Simulation summary

DFT-r2SCAN gives Ti6VMoC4 in R3m an ab-plane electron-phonon resistivity at 300 K of 62.68 uOhm cm, a ρph(300 K) along c of 77.47 uOhm cm, an electron-phonon coupling strength λ of 0.555 and an electron MFP at 300 K of 2.548 nm.